Calculated properties

Compound, Space group, System, Method, Remark, Result
Ge(100)-(2×1):Cl with one Cl per dimer Ge atom, -, "recoil ejection of GeCl from the surface, kick 25° from the outward normal at a random open azimuth to the group GeCl as a whole, which has 3 Ge-Ge bonds to the surface and whose Ge lies 2.03 Å below the highest atom, 1.28 nm² cell at 0 K, one trajectory after a recoil of 6.356 eV, the departing fragment being the kicked atoms with any ligands that hung on them, less any that have broken away", r2SCAN molecular dynamics, -, rise of the departing fragment (at 198.44 fs) 3.53 Å; rise of the departing fragment (at 242.41 fs) 4.01 Å; rise of the departing fragment (at 304.89 fs) 4.51 Å; rise of the departing fragment (at 354.01 fs) 5.02 Å
transition state of the gas-phase ligand metathesis of TiH3F with SiH4 yielding TiH4 and SiH3F, -, singlet pathway, ωB97X-D3(BJ), -, Ti-F distance (breaking bond) 1.96 Å; Ti-F Mayer bond order (breaking bond) 0.39; Si-H distance (breaking bond) 1.72 Å; Si-H Mayer bond order (breaking bond) 0.45; Ti-H distance (forming bond) 1.79 Å; Ti-H Mayer bond order (forming bond) 0.51
"near-interface O vacancy with added NH, for a-SiO2 on a-InGaZnO4", -, distance from interface 1 into the amorphous InGaZnO4: 2.2 Å, r2SCAN, one site in one model; the passivant doesn't stay bonded at the defect; this method missed its lab check, O-H bond length (charge state +6) 0.998 Å; harmonic O-H stretch wavenumber (charge state +6) 3075 cm-1; anharmonic O-H stretch wavenumber (charge state +6) 2701 cm-1; harmonic O-D stretch wavenumber (charge state +6) 2239 cm-1; anharmonic O-D stretch wavenumber (charge state +6) 2045 cm-1
monoclinic HfO2, P2_1/c, "Sc_Hf-Va_O associate, charge +2, spin 1/2, on the O site with 3 Hf at a mean 2.08 Å, about C1 symmetry, nucleus: O with 1 Sc at 2.17 Å and 2 Hf at 2.19 to 2.31 Å, with the most spin", DD-PBE0 on HSE06 geometries, -, isotropic ¹⁷O hyperfine coupling a -42.1 MHz; axial ¹⁷O hyperfine coupling b (A∥ = a + 2b) -114 MHz; quadrupole coupling eQVzz/h of ¹⁷O -12.9 MHz; net spin on the atom (in its Voronoi cell) 0.755 electrons
HfZrO4, Pc, "Ag on Hf's site, polar orthorhombic phase, Hf and Zr in alternate (001) planes, charge -1", r2SCAN, such values missed their lab check, initial-state O 1s binding-energy shift from the perfect crystal (one atom 2.7 Å from the defect's centre) -0.58 eV; initial-state O 1s binding-energy shift from the perfect crystal (one atom 3.2 Å from the defect's centre) -0.08 eV; initial-state O 1s binding-energy shift from the perfect crystal (one atom 3.6 Å from the defect's centre) -0.13 eV
bare bixbyite In2O3(111), -, "surface O atom (bonded to 2 In, and to Si of the adsorbate; 0.2 Å above the adsorbate-free surface's top heavy atom) beside reacted SiHCl3 (split into Cl2HSi (on O) and Cl (on In)), coverage 0.56 per nm²", r2SCAN on r2SCAN+rVV10 geometries, other products may be lower, "Bader charge of O (ground state) -1.51 e; Bader charge of O (with the core hole, counting its charge) -0.90 e"
AlH3(N(CH3)3) adsorbed on Al-terminated θ-CuAl2(001) precovered with 3.3 (Cp) per nm², -, lateral cell area: 1.83 nm², rev-vdW-DF2, this method missed its lab check on clean surfaces; the surface itself rearranges; an adsorbed state may be short-lived; the search may have missed a lower arrangement of the layer, adsorption energy (negative if bound) -0.92 eV
amorphous In-Ga-Zn oxide (In:Ga:Zn = 1:1:4), -, "O atom (bonded to 1 Ga and 2 Zn; 3.24 Å from the defect) at interstitial H (charge +1; as a hydroxyl; nearest metals Zn at 2.4 Å, In at 2.5 Å, Zn at 2.5 Å, In at 2.6 Å and Zn at 2.7 Å)", r2SCAN, such values missed their lab check; a learned potential made the glass; includes a lasting rearrangement of the glass, quadrupole coupling C_Q of ¹⁷O 4.74 MHz; field-gradient asymmetry η 0.67